Simulation summary

| Formula | System | Theory | Remark | Standard Gibbs energy change at 25 °C [kJ/mol] |
|---|---|---|---|---|
| aqueous conversion of [WO2(C6H4O2)2]²⁻ (distorted octahedral, singlet, ligand bound by 4 phenolic O) to [WO2(C6H4O2)(C6H5O2)(OH)]²⁻ (octahedral, singlet, ligand bound by 3 phenolic O, protonated at phenolic O) | balanced by liquid water; ligand, in any protonation state: catecholate | ωB97M-V/SMD//B3LYP-D4 with no outer waters | not checked against measurements | 23.5 |
| the aqueous conversion of [Ce(C3H6NO2)(H2O)7]²⁺ (capped square antiprismatic, doublet, ligand bound by 1 amine N and 1 carboxyl O) to [Ce(C3H6NO2)(H2O)8]²⁺ (tricapped trigonal prismatic, doublet, ligand bound by 1 carboxyl O) | balanced by liquid water; ligand, in any protonation state: L-alaninate | r2SCAN-D4/SMD//B3LYP-D4 with no outer waters | not checked against measurements; Ce's f orbital was held fixed, which can move it by several kJ/mol | 11.0 |
| aqueous conversion of [Hf(C2H4NO2)(C2H5NO2)(OH)(H2O)3]²⁺ (pentagonal bipyramidal, singlet, ligand bound by 1 amine N and 2 carboxyl O, protonated at amine N) to [Hf(C2H5NO2)2(OH)2(H2O)3]²⁺ (dodecahedral, singlet, ligand bound by 3 carboxyl O, protonated at amine N ×2) | balanced by liquid water; ligand, in any protonation state: glycinate | ωB97M-V/SMD//B3LYP-D4 with 12 explicit outer waters and a learned potential's vibrations | not checked against measurements; unsure by about 10 kJ/mol | 18.0 |
| aqueous conversion of [MoO2(C2HO4)(C2H2O4)(C2O4)]⁻ (octahedral, singlet, ligand bound by 4 carboxyl O, protonated at carboxyl O ×3) to [MoO2(C2HO4)3(H2O)]⁻ (octahedral, singlet, ligand bound by 3 carboxyl O, protonated at carboxyl O ×3) | balanced by liquid water; ligand, in any protonation state: oxalate | ωB97M-V/SMD//B3LYP-D4 with 12 explicit outer waters and a learned potential's vibrations | not checked against measurements; unsure by about 10 kJ/mol | 10.0 |
| the aqueous conversion of [Ce(H2PO2)(H2O)7]²⁺ (dodecahedral, doublet, ligand bound by 1 O) to [Ce(H2PO2)(H2O)6]²⁺ (pentagonal bipyramidal, doublet, ligand bound by 1 O) | balanced by liquid water; ligand, in any protonation state: hypophosphite | r2SCAN-D4/SMD//B3LYP-D4 with no outer waters | not checked against measurements; Ce's f orbital was held fixed, which can move it by several kJ/mol | 12.9 |
| the aqueous conversion of [Zr(C2H4NO2)(OH)(H2O)4]²⁺ (pentagonal bipyramidal, singlet, ligand bound by 1 O on N and 1 carbonyl O, protonated at amide N) to [Zr(C2H4NO2)(OH)(H2O)5]²⁺ (dodecahedral, singlet, ligand bound by 1 O on N and 1 carbonyl O, protonated at amide N) | balanced by liquid water; ligand, in any protonation state: acetohydroxamate | PBE0-D3(BJ)/SMD//B3LYP-D4 with no outer waters | not checked against measurements | 25.9 |